Within harmonic transition-state theory on RPBE//rev-vdW-DF2, MoOF4(a) → MoF4(a) + O(a) on the Mo(111) facet (remark: it probably has a faster way to split; a reactant or product has no intact minimum; further bonds break past the saddle) is found to have a log10 of the forward rate constant in s⁻¹ (200 °C) of 5.3, a log10 of the forward rate constant in s⁻¹ (300 °C) of 6.7, a log10 of the forward rate constant in s⁻¹ (400 °C) of 7.7 and a log10 of the reaction probability per collision from the gas (300 °C) of 0.0. the conversion of adsorbed Cp to adsorbed CHCHCHCHCH on Ir(111) was studied in harmonic transition-state theory on optB88-vdW//rev-vdW-DF2 (remark: the same calculation in rev-vdW-DF2 missed its lab check on barriers), where its log10 of the forward rate constant in s⁻¹ (200 °C) equals 1.0, its log10 of the forward rate constant in s⁻¹ (300 °C) equals 3.2, its log10 of the forward rate constant in s⁻¹ (400 °C) equals 4.7 and its log10 of the backward rate constant in s⁻¹ (300 °C) equals 4.1. Within harmonic transition-state theory on r²SCAN+rVV10//rev-vdW-DF2, the reaction RuO(dmbd)* → Ru(dmbd)* + O* on Ru(0001) (dmbd: 2,3-dimethylbutadiene) (remark: the same calculation in rev-vdW-DF2 missed its lab check on barriers) is found to have a log10 of the forward rate constant in s⁻¹ (200 °C) of 10.8, a log10 of the forward rate constant in s⁻¹ (300 °C) of 11.1, a log10 of the forward rate constant in s⁻¹ (400 °C) of 11.2 and a log10 of the backward rate constant in s⁻¹ (300 °C, per site at unit coverages) of 5.7. the reaction Rh(hfac)(CO)* → Rh(hfac)* + CO* on Rh(111) (hfac: hexafluoroacetylacetonate) was studied in harmonic transition-state theory on RPBE//rev-vdW-DF2, where its log10 of the forward rate constant in s⁻¹ (200 °C) equals 6.8, its log10 of the forward rate constant in s⁻¹ (300 °C) equals 7.8, its log10 of the forward rate constant in s⁻¹ (400 °C) equals 8.5 and its log10 of the backward rate constant in s⁻¹ (300 °C, per site at unit coverages) equals 9.8.